Crystal	Case	Functional	Remark	Result
gas-phase dissociative ionization e⁻ + Ge(CH2tBu)Cl3 → Ge(CH2tBu)Cl2 + Cl⁺ + 2 e⁻	-	ωB97M-V//ωB97X-D3(BJ)	not checked against measurements	thermochemical threshold at 0 K 16.95 eV
the second transition state in the aqueous cleavage of the Si-O bond of Si(OH)3-OAl(OH)2(H2O) (a cluster model of a silicate of Al) by F⁻	3 further explicit waters, etchant at 1 mol/L, associative path; at this point: Si-O breaks	ωB97M-V/SMD//B3LYP-D4	-	Wiberg bond order (WBO) of the silicon–oxygen bond to the leaving group 0.22; central Si atomic charge (IAO) 1.94 e; charge of the departing O atom in the intrinsic atomic orbital basis -0.92 e
amorphous WO3 with 4.1 OH per nm² (a model of tungsten's native oxide)	reaction O-H* + MoOCl4 → O-MoOCl3* + HCl, 1.46 nm² cell, gas at 10 Pa	transition-state theory on optB88-vdW//r2SCAN+rVV10	not checked against measurements; one patch of a glass that a learned potential made	log10[k$_{des}$(product) (s⁻¹)] at 250 °C 13.0
amorphous In-Ga-Zn oxide (In:Ga:Zn = 5:1:6)	H atom (of a hydroxyl; nearest O at 0.975 and 2.18 Å; its O has Zn at 1.99 Å (which has 4 O), In at 2.28 Å (6 O), In at 2.38 Å (4 O)) at interstitial H (charge -1; as a hydroxyl; nearest metals Zn at 2.4 Å, In at 2.6 Å, In at 2.8 Å, In at 2.9 Å and In at 3.1 Å)	LAK on r2SCAN geometries	such values missed their lab check, which had only other elements; a learned potential made the glass; metals trap two of the electrons, and in HSE06 such forms are almost never as stable as charge +1; includes a lasting rearrangement of the glass	²H NMR quadrupolar coupling parameter C_Q 0.270 MHz; quadrupole asymmetry parameter η 0.06